DFT results

compound, symmetry, system, method, remark, E_form [eV atom⁻¹]
Ag2Au3Sr, P6/mmm, -, MS2, doubtful: it includes the strain energy of another functional's geometry, -0.34
Li2Ni3Si, R-3m, -, DFT-LDA, -, -0.36
SnPdY, P-62m, -, SevenNet-l3i5 (machine-learned potential), -, -0.95
YLaO2, R-3m, -, HSE, -, -2.95
LaYH4, P4/mmm, 1 + 1 superlattice, BEEF-vdW, -, -0.62
CdBeSSe, R3m, -, r²SCAN, -, -0.74
Al2IrRu2Ti, Cmmm, -, HSE, -, -1.09
Zn2MgSe3, Imm2, -, GGA-PBEsol, -, -0.84
Sn3Au4, I4/mmm, -, HSE, -, 0.00
ordered Ta0.25Nb0.75Pd2, C2/m, -, revTPSS, doubtful: it includes the strain energy of another functional's geometry, -0.45
Sn3HfZn4O12, P-1, -, GGA-PBEsol, -, -1.82
BeHg2TeSe2, Cmc21, -, optPBE-vdW, -, -0.26